r2SCAN+rVV10 run on HBr on unpassivated, bare Al(111), molecular adsorption, coverage 0.91 nm⁻² (remark: at best metastable, as a reacted form is lower in r2SCAN+rVV10) finished: work function change on adsorption = 0.34 eV
rev-vdW-DF2 run on adsorbed CHNH on Al-terminated Al3Ti(110) finished: work function change on adsorption (one adsorbate per 1.4 nm²) = -0.19 eV, highest harmonic wavenumber of the adsorbate = 3302 cm-1
rev-vdW-DF2 run on adsorbed CH3CCH on NiAl(110) (mixed Al/Ni termination, Al precoverage 12.8 nm⁻²), slab cell with a surface area of 0.94 nm² finished: work function change on adsorption = -0.47 eV, highest harmonic wavenumber of the adsorbate = 2999 cm-1